Crystal  System  Method  Remark  Bader atomic charge q(Hf) in the electronic ground state [e]  Bader charge of Hf with the core hole (hole charge included) [e]  Range (max − min) of Hf 4f7/2 shifts over like atoms in the initial-state approximation [eV]
bare m-HfO$_2$($\bar{1}$11) surface  surface Hf atom (bonded to 6 O, and to Cl of the adsorbate; 1.3 Å below the adsorbate-free surface's top heavy atom; one of 4 alike) beside reacted SiMeCl3 (split into CH3Cl2Si (on Hf and O) and Cl (on Hf)), 0.76 nm⁻² coverage  r2SCAN on r2SCAN+rVV10 geometries  other products may be lower  2.62  2.74  0.46